Calculated properties

ωB97M-V/SMD//B3LYP-D4 run on the aqueous cleavage of the Si-Si bond of Si(OH)-Si at a corner of a ten-atom cage cut from silicon and capped with H, as on a (111) face (a cluster model of silicon) by HF, 3 further explicit waters, etchant at 1 mol/L, associative path (remark: this method missed its lab check; rough, as its top isn't a saddle) finished: Δ‡G at 25 °C (greatest increase from the reactants or any preceding local minimum) = 86.8 kJ mol⁻¹, common logarithm of the transition-state theory (TST) rate per bond per second in 1 molar etchant at 25 °C = -2.4, log_10 of the per-bond second-order Eyring rate constant (M⁻¹ s⁻¹) at 25 °C in the dilute limit = -2.4
r2SCAN-D4/SMD//B3LYP-D4 run on Si–Si bond scission by HF2⁻ in water for the silicon model cluster Si(OH)3–SiH3, microsolvated by 4 extra waters, 1 mol/L etchant, associative route, not the most favorable path found (remark: this method missed its lab check) finished: Δ‡G at 25 °C (greatest increase from the reactants or any preceding local minimum) = 50.4 kJ mol⁻¹